{"compound": "KIrTe2", "space_group": "P-3m1, No. 164", "method": "DFT (PBEsol)", "remark": "doubtful", "mean clamped-ion dielectric constant": 12.72, "zero-frequency electronic refractive index (directional average)": 3.566}
{"compound": "Hf2Si2CGe3", "space_group": "Cmm2, No. 35", "method": "DFT (r2SCAN)", "average volume per atom [Å³/atom]": 18.4}
{"compound": "SrIn2O4", "space_group": "C2/m, No. 12", "method": "r2SCAN+D3(BJ)", "enthalpy of formation [eV per atom]": -2.13}
{"compound": "V3W3RhGa", "space_group": "R3, No. 146", "method": "DFT (PBEsol)", "enthalpy of formation [eV per atom]": -0.12}
{"compound": "CaPd4O8", "space_group": "R-3m, No. 166", "system": "ε_biax = -1.5% in the (0001) plane", "method": "DFT (PBEsol)", "remark": "doubtful: the average over energy may be far from the value at the Fermi level itself, and can even change the other way", "electronic density of states near the Fermi level (within about 0.4 eV) [states/eV per atom]": 0.784}
{"compound": "WTa2S4Se2", "space_group": "P-6m2, No. 187", "system": "ε_biax = -4.5% in the (0001) plane", "method": "HSE06+D3(BJ)", "theoretical bandgap [eV]": 0.00}
{"compound": "IrAgCu2Al4", "space_group": "P3m1, No. 156", "method": "MACE-MPA-0 (machine-learned potential)", "enthalpy of formation [eV per atom]": -0.34}
{"compound": "Sc2Ru4GaSn", "space_group": "P4/mmm", "method": "AM05", "remark": "doubtful: it includes the strain energy of another functional's geometry", "enthalpy of formation [eV per atom]": -0.43}
{"compound": "CsSrH3", "space_group": "Pm-3m, No. 221", "system": "using the CsCaH3 cell parameters", "method": "HSE06+D3(BJ)", "theoretical min. direct gap [eV]": 3.585}
{"compound": "AgBiTe2", "space_group": "P4/mmm", "method": "DFT (r2SCAN)", "electronic density of states near the Fermi level (within about 0.4 eV) [states/eV per atom]": 0.441, "relative energy vs. the R-3m polymorph [meV per atom]": 109.0}
{"compound": "Co4Sn", "space_group": "R-3m, No. 166", "method": "DFT (r2SCAN)", "average volume per atom [Å³/atom]": 13.5}
{"compound": "PbZn3Te4", "space_group": "R3m, No. 160", "method": "HSEsol", "theoretical bandgap [eV]": 1.18}
{"compound": "BaRhO6I", "space_group": "P312", "system": "at 10 GPa", "method": "hybrid DFT (HSE06)", "unit cell dimension c [Å]": 5.497, "theoretical density [g/cm³]": 6.156, "d_min(Ba–first shell) [Å]": 2.553, "maximum first-shell Ba–neighbour separation r_max [Å]": 2.553, "relative volume change [%]": -8.078}
{"compound": "VPd5As", "space_group": "P4/mmm, No. 123", "method": "DFT (r2SCAN)", "total magnetic moment per atom [Bohr magnetons per atom]": 0.30}
{"compound": "Ir2SnPb7", "space_group": "Cm, No. 8", "system": "ε_biax = +0.5% in the (001) plane", "method": "PET-OMat-S (machine-learned potential)", "average volume per atom [Å³/atom]": 27.1}
{"compound": "PtCu4Ni2", "space_group": "P-1", "method": "DFT (PBEsol)", "enthalpy of formation [eV per atom]": -0.04}